Simulation summary

Crystal; Symmetry; System; Method; Remark; Density of states within about 0.2 eV of the Fermi energy [states/eV per atom]
fluorite-type ScH2; Fm-3m; (110) surface, 8.4 Å film; DFT (LDA); -; 0.297
Cu; -; (001) film, about 7 Å thick; DFT (r2SCAN); -; 0.306
L10 PtPd(101) surface; P4/mmm; 6.7 Å film; r2SCAN+D3(BJ)-ATM; -; 1.899
AlAgRuTi(110) surface; F4̄3m; 6.6 Å film; DFT (PBEsol); -; 0.761
GaInSb₂(010) surface; Cm; 11.4 Å film; DFT (PBEsol); doubtful; 0.434
InTi₂C MAX phase; -; -; DFT (PBEsol); -; 0.306
RuNiAl2; P4/mmm; (110) surface, 6.4 Å film; DFT (PBE); -; 0.518
trivanadium tetrasulfide(0001) surface; P6₃/m; 6.4 Å film; DFT (PBEsol); -; 0.764
GaMgN(100) surface; P4/nmm; 7.9 Å film; DFT (PBEsol); -; 0.189
PbAu₂Ca₂(100) surface; P4/mbm; 4.0 Å film; DFT (r2SCAN); doubtful; 0.508
rocksalt hafnium nitride(001) surface; Fm3̄m; 11.2 Å film; WC; -; 0.312
TiZrSi₂; -; film with its surfaces parallel to the (100) planes, about 7 Å thick (on the ordered crystal's own axes), with Co for the outermost Ti; DFT (PBEsol); doubtful: the average over energy may be far from the value at the Fermi level itself, and can even change the other way; 0.596
NbSiC2; P63mc; (10-10) surface, 11.1 Å film; DFT (PBEsol); -; 0.261
InBi; -; (100) film, about 10 Å thick, with Sb for the outermost Bi; PBEsol+D3(BJ); -; 0.349
In₂Ca(112̄0) surface; P6₃/mmc; 4.9 Å film; DFT (r2SCAN); doubtful; 0.672
theta-CuAl₂; I4/mcm; -; DFT (PBE); -; 0.349